Simulation summary

Crystal  Space group  System  Method  Remark  Result
SrMg3  P63/mmc  -  DFT (PBEsol)  -  electronic density of states near the Fermi level (within about 0.2 eV) 0.714 states/eV per atom
FePt2Ni  P4/mmm, tetragonal  -  optB86b-vdW  -  electronic density of states near the Fermi level (within about 0.2 eV) 0.905 states/eV per atom; mean carrier speed at the Fermi energy 3.392 10⁵ m/s; near-EF spin polarization -54.07 %; largest atomic spin magnetic moment 3.103 μB
TiTaSi4  Amm2, orthorhombic  uniaxial strain ∥ [010]: +0.5%  DFT (PBEsol)  -  electronic density of states near the Fermi level (within about 0.2 eV) 0.435 states/eV per atom; ΔE vs. the undeformed cell 0.205 meV/atom; stress along the uniaxial loading direction (positive for tension) 0.990 GPa
NbOS  Cmmm  at 9 GPa  PW91  -  electronic density of states near the Fermi level (within about 0.2 eV) 0.500 states/eV per atom
Sr2RhO2S2  Imm2  -0.75% uniaxial strain along [001]  DFT (PBE)  -  electronic density of states near the Fermi level (within about 0.2 eV) 0.467 states/eV per atom; near-EF spin polarization -54.58 %; largest atomic spin magnetic moment 0.383 μB; ΔE vs. the undeformed cell 0.530 meV/atom; stress along the uniaxial loading direction (positive for tension) -1.018 GPa
TiAgCoAl  Pmmm, orthorhombic  -  LDA (VWN)  -  electronic density of states near the Fermi level (within about 0.2 eV) 0.910 states/eV per atom; mean carrier speed at the Fermi energy 3.054 10⁵ m/s
Ga2NSb  P3m1, trigonal  -  r2SCAN+rVV10  -  electronic density of states near the Fermi level (within about 0.2 eV) 0.315 states/eV per atom
Fe5Cu3  I4/mmm, tetragonal  -  DFT (PBEsol)  -  electronic density of states near the Fermi level (within about 0.2 eV) 0.857 states/eV per atom; near-EF spin polarization -46.58 %; largest atomic spin magnetic moment 2.578 μB
MgPt  Pm-3m, cubic  -  WC  -  electronic density of states near the Fermi level (within about 0.2 eV) 0.487 states/eV per atom; mean carrier speed at the Fermi energy 6.787 10⁵ m/s
Hg2STe  R3m, rhombohedral  +1.5% [11-20] uniaxial strain, lateral dimensions fixed  optB88-vdW  -  electronic density of states near the Fermi level (within about 0.2 eV) 0.088 states/eV per atom; ΔE vs. the undeformed cell 1.261 meV/atom; stress along the uniaxial loading direction (positive for tension) 0.841 GPa
CrIn2TiO6  P-6m2, hexagonal  -  DFT-LDA  -  electronic density of states near the Fermi level (within about 0.2 eV) 0.320 states/eV per atom; near-EF spin polarization 26.14 %; largest atomic spin magnetic moment 2.659 μB
Sn2CGe  Pm, monoclinic  -  PW91  doubtful  electronic density of states near the Fermi level (within about 0.2 eV) 0.349 states/eV per atom
Ru (ruthenium)  -  -  DFT (r2SCAN)  -  electronic density of states near the Fermi level (within about 0.2 eV) 0.777 states/eV per atom; mean carrier speed at the Fermi energy 6.798 10⁵ m/s
AgInTe2  P4/mmm  -  DFT (r2SCAN)  -  electronic density of states near the Fermi level (within about 0.2 eV) 0.456 states/eV per atom; mean carrier speed at the Fermi energy 7.521 10⁵ m/s
CoNi3Si4  Pm, monoclinic  +1% equibiaxial strain in (100)  DFT (PBEsol)  -  electronic density of states near the Fermi level (within about 0.2 eV) 0.269 states/eV per atom; ΔE vs. the undeformed cell 1.712 meV/atom; mean in-plane stress (negative in compression) 2.306 GPa
SiC (silicon carbide)  P-6m2, hexagonal  -  DFT (PBE)  -  electronic density of states near the Fermi level (within about 0.2 eV) 0.277 states/eV per atom; mean carrier speed at the Fermi energy 10.92 10⁵ m/s
PFeO3  P4mm  at 5 GPa  DFT (PBEsol)  -  electronic density of states near the Fermi level (within about 0.2 eV) 0.527 states/eV per atom; near-EF spin polarization -18.94 %; largest atomic spin magnetic moment 3.654 μB
SnWTe4  P-6m2, hexagonal  -  AM05  -  electronic density of states near the Fermi level (within about 0.2 eV) 0.386 states/eV per atom
MoAg  P4/nmm  on the lattice of ZrAg  DFT (PBE)  -  electronic density of states near the Fermi level (within about 0.2 eV) 0.958 states/eV per atom; mean carrier speed at the Fermi energy 3.612 10⁵ m/s; directionally averaged bare plasma frequency 4.652 eV; bare in-plane plasma frequency ωp,ab 4.855 eV; intraband plasma frequency ωp (E ∥ c) 4.217 eV; direction-averaged ρλ 10.58 10⁻¹⁶ Ω m²
Hf3GeSn2  P-6m2, hexagonal  -  rev-vdW-DF2  -  electronic density of states near the Fermi level (within about 0.2 eV) 0.450 states/eV per atom
Fe2PtNi  P4/mmm, tetragonal  -  DFT (PBEsol)  -  electronic density of states near the Fermi level (within about 0.2 eV) 0.671 states/eV per atom; mean carrier speed at the Fermi energy 4.097 10⁵ m/s; near-EF spin polarization -27.35 %; largest atomic spin magnetic moment 2.703 μB
fcc tantalum  -  -  DFT-LDA  -  electronic density of states near the Fermi level (within about 0.2 eV) 1.205 states/eV per atom; mean carrier speed at the Fermi energy 5.822 10⁵ m/s; structural energy difference ΔE relative to the bcc phase 287.2 meV/atom
BiVSe4  P-6m2, hexagonal  -  DFT (PBE)  -  electronic density of states near the Fermi level (within about 0.2 eV) 0.561 states/eV per atom; near-EF spin polarization -8.52 %; largest atomic spin magnetic moment 1.041 μB
TiNbN2  P4/mmm, tetragonal  +1.5% equibiaxial strain in (001)  DFT (PBE)  -  electronic density of states near the Fermi level (within about 0.2 eV) 0.487 states/eV per atom; mean carrier speed at the Fermi energy 7.532 10⁵ m/s; ΔE vs. the undeformed cell 8.552 meV/atom; mean in-plane stress (negative in compression) 9.663 GPa